- C15 Laves phase CeIr$_{2}$, (211) slab: DFT (PBEsol) E$_{vac}$ − E$_{F}$ 3.95 eV
- CsCl-type LaTl, (321) slab: r²SCAN+rVV10 E$_{vac}$ − E$_{F}$ 3.11 eV